Within GGA-PBEsol, cesium palladium hydride (Cs2PdH4) (space group No. 136) is found to have a mean high-frequency relative permittivity of 3.053, a mean long-wavelength refractive index of 1.747 and a ne − no of 0.021.